Computed values

formula & symmetry & case & theory & remark & result \\
\hline
otherwise clean GaP(110) & - & reaction Cl* + H* → HCl(g) (recombinative desorption) at two top atoms that face each other across a trough (Ga-Cl and P-H), computational cell spanning 1.25 nm^2 & r²SCAN+rVV10 & its k-points omit Γ, so the gap may be too wide & highest occupied level of the slab (before the step, relative to vacuum) -6.00 eV; lowest unoccupied level of the slab (before the step, relative to vacuum) -4.18 eV; highest occupied level of the slab (after the step, with any gaseous product gone, relative to vacuum) -5.79 eV; lowest unoccupied level of the slab (after the step, with any gaseous product gone, relative to vacuum) -3.92 eV \\
HfCp2Cl2 adsorbed on hydroxylated monoclinic ZrO2(-111), with 4.5 bridging OH per nm² & - & adsorbed as the whole molecule, 0.75 per square nanometre & ωB97M-V//r²SCAN+rVV10 & not checked against measurements; partly dissociated, with a bond stretched by over 18%; at best metastable, as a reacted form is lower in r2SCAN+rVV10; a bond of the surface opens & adsorption energy (negative if bound) -1.92 eV \\
α-quartz SiO2 & P3221 & S on O's site next to a vacancy of O, charge -1, spin 1/2, about C1 symmetry, nucleus: Si with 3 O at 1.66 to 1.68 Å and 1 Si at 2.37 Å, 2.37 Å from the atom with the most spin & HSE06 hybrid DFT & a lower, rearranged state exists; the isotropic part lacks core polarization & principal ²⁹Si hyperfine value (smallest in size) -468 MHz; principal ²⁹Si hyperfine value (middle in size) -479 MHz; principal ²⁹Si hyperfine value (largest in size) -553 MHz \\
non-crystalline In–Ga–Zn oxide with [In]:[Ga]:[Zn] = 3:1:1 & - & O atom (bonded to 4 In; 2.95 Å from the defect) at an O vacancy with one H 3.4 Å away (charge -1; as H on metal; the missing O was bonded to 2 In, 1 Ga and 1 Zn; the metals nearest to the vacant site are In at 1.9 Å, In at 1.9 Å, In at 2.5 Å, Zn at 2.5 Å and Ga at 3.3 Å) & LAK on r²SCAN geometries & such values missed their lab check; a learned potential made the glass; metals trap two of the electrons, and in HSE06 such forms are almost never as stable as charge +1 & quadrupole coupling C_Q of ¹⁷O 1.52 MHz \\